Simulation summary

Crystal & Symmetry & Theory & Remark & Result \\
\hline
Cs3FeO3 & P21/c & Boltzmann equation in r²SCAN & without scattering by spins & r2SCAN anisotropy ratio (max/min) of the lattice thermal conductivity κL at 300 K 1.35; minimum over directions of the r2SCAN lattice thermal conductivity (LTC) at 300 K 0.45 W/(m·K); average κL at 300 K (BTE, r2SCAN) 0.50 W/(m·K) \\
calcite-type MgCO3 & - & r²SCAN+U & - & magnetic moment per atom 0.0 Bohr magnetons per atom \\
Mo2SmLiO8 & P2/c, monoclinic & HSE06 & - & theoretical density 5.29 g/cc \\
Fe4Mn3 & I4/mmm, tetragonal & r²SCAN+DMFT at 600 K with a fixed double counting & - & change in resistivity ρ on lowering the assumed scattering rate from Γ to Γ/10 5 %; DMFT-calculated S²/ρ in the PM phase at 600 K 0.1 μW/(cm K²); electronic thermal conductivity κe in the paramagnetic state at 600 K from DMFT 15.2 W/(m·K) \\